{"formula": "a free-standing (111) film of 5 cation layers cut from monoclinic (P21/c) HfO2", "case": "with 1 HCl taken up on each face per 49 Å² cell", "xc": "PBEsol on r2SCAN+rVV10 geometries", "remark": "not checked against measurements", "E_surf (mean of both faces, relative to the crystal and free HCl at 0 K) [J/m²]": 0.79, "energy measured from the monoclinic (P21/c) bulk and a reservoir of free HCl at 0 K [meV per cation]": 238.6, "energy of adsorption on the initially bare film, per HCl (negative when energetically favoured) [eV]": -1.864}
{"formula": "substrate-free ZrO2 film 6 cation layers thick, cut parallel to the (001) plane of the non-polar Pbcn crystal", "case": "indexed in a 5.0 × 5.6 × 5.2 Å basis, double-sided H2O adsorption, 1 per side per 28 Å² cell", "xc": "HSE06 on r2SCAN+rVV10 geometries", "remark": "the same calculation in r2SCAN+rVV10 missed its lab check; the Pbcn crystal isn't quite a minimum; it may have no barrier to the lower form; only metastable", "E_surf (mean of both faces, relative to the crystal and free H2O at 0 K) [J/m²]": 0.80}